Computed values

When PdBaNaF6 in C2 is calculated with r2SCAN shifted to the HSE06 gap, the onset of direct absorption at 1 per μm is 2.94 eV, the theoretical onset above band gap is 0.03 eV, the onset of direct absorption at 10 per μm is 6.00 eV, the direct absorption at 589 nm is 0.00 per μm and the efficiency of an ideal solar cell 0.5 μm thick by direct absorption is 2.1 %.
When LiCo(PO4)F in P-1 is calculated with r2SCAN+U shifted to the HSE06 gap, the onset of direct absorption at 1 per μm is 2.93 eV, the theoretical onset above band gap is 0.05 eV, the onset of direct absorption at 10 per μm is 3.06 eV, the direct absorption at 589 nm is 0.00 per μm and the efficiency of an ideal solar cell 0.5 μm thick by direct absorption is 5.4 %.
When AlPdKF6 in P312 is calculated with r2SCAN shifted to the HSE06 gap, the onset of direct absorption at 1 per μm is 4.27 eV, the theoretical onset above band gap is 0.06 eV, the onset of direct absorption at 10 per μm is 6.45 eV, the direct absorption at 589 nm is 0.00 per μm and the efficiency of an ideal solar cell 0.5 μm thick by direct absorption is 0.0 %.
We ran r2SCAN shifted to the HSE06 gap on GaNiSm3S7 in P63 (remark: 4f levels left out) and found that its onset of direct absorption at 1 per μm is 3.00 eV, its theoretical onset above band gap is 0.13 eV, its onset of direct absorption at 10 per μm is 3.10 eV, its direct absorption at 589 nm is 0.00 per μm and its efficiency of an ideal solar cell 0.5 μm thick by direct absorption is 4.3 %.
When C5H6ClN3 in P21/c is calculated with r2SCAN+rVV10 shifted to the HSE06 gap, the onset of direct absorption at 1 per μm is 4.47 eV, the theoretical onset above band gap is 0.20 eV, the onset of direct absorption at 10 per μm is 4.53 eV, the direct absorption at 589 nm is 0.00 per μm and the efficiency of an ideal solar cell 0.5 μm thick by direct absorption is 0.0 %.
When Ag2W2O7 in P-1 is calculated with r2SCAN shifted to the HSE06 gap, the onset of direct absorption at 1 per μm is 3.14 eV, the theoretical onset above band gap is 0.27 eV, the onset of direct absorption at 10 per μm is 3.65 eV, the direct absorption at 589 nm is 0.00 per μm and the efficiency of an ideal solar cell 0.5 μm thick by direct absorption is 3.1 %.
We ran r2SCAN+rVV10 shifted to the HSE06 gap on Pb2KCsCl6 in R3 and found that its onset of direct absorption at 1 per μm is 3.61 eV, its theoretical onset above band gap is 0.03 eV, its onset of direct absorption at 10 per μm is 4.09 eV, its direct absorption at 589 nm is 0.00 per μm and its efficiency of an ideal solar cell 0.5 μm thick by direct absorption is 0.8 %.
When KRb3Cs2H6 in C2/m is calculated with r2SCAN+rVV10 shifted to the HSE06 gap, the onset of direct absorption at 1 per μm is 3.61 eV, the theoretical onset above band gap is 0.02 eV, the onset of direct absorption at 10 per μm is 4.01 eV, the direct absorption at 589 nm is 0.00 per μm and the efficiency of an ideal solar cell 0.5 μm thick by direct absorption is 0.8 %.